DFT results

We ran DFT-r2SCAN on ordered In0.5Ga1.5O3 (Cm) and found that its hole self-trapping energy is 0.67 eV and its depth of the self-trapped hole's level is 1.75 eV.

When LiTlBaMg(PO4)2(SO4) (P-3) is calculated with r²SCAN+rVV10, the formation energy is -2.35 eV/atom.

When a neutral Se vacancy in Sr4AcAsSe4 (P4/nmm) (Se-rich) is calculated with r²SCAN+rVV10, the formation energy is 4.55 eV.

When Ba2Sr4Hf3O10S2 (I4/mmm) is calculated with DFT-r2SCAN, the calculated band gap is 3.27 eV.

We ran DFT-r2SCAN on niobium arsenide (Pmmn) and found that its formation energy is -0.76 eV/atom.

When Hf2TiO6 (P2_1/c) is calculated with r²SCAN+U, the volume is 11.5 Å³/atom.

When Zn3Ga6Ge2SiAs3P9 (Cm) is calculated with DFT-r2SCAN, the shear modulus is 55 GPa and the Young's modulus is 134 GPa.

When La2HfTe4Se (Pnma) is calculated with r²SCAN+rVV10, the formation energy is -1.64 eV/atom.

When BaMg2P2 (Pnma) is calculated with DFT-HSE06, the magnetic moment is 0.00 μB/atom.

When the (102) facet of Ca15Mg6Sb4As2S12 (C2/m) is calculated with r²SCAN+rVV10, the ionization potential is 3.68 eV.

We ran DFT-r2SCAN on PbSiO4 (I41/amd) and found that its volume is 11.6 Å³/atom.

When Hf3WC4 (Pm-3m) is calculated with DFT-r2SCAN, the volume is 11.8 Å³/atom.